compound	space group	theory	remark	excess enthalpy over a mechanical mixture of Pnma SnSCNF and Pnma SnSeCNF [meV atom⁻¹]
C4 F4 N4 S1 Se3 Sn4	#6	HSE06	doubtful: it includes the strain energy of another functional's geometry	-0.046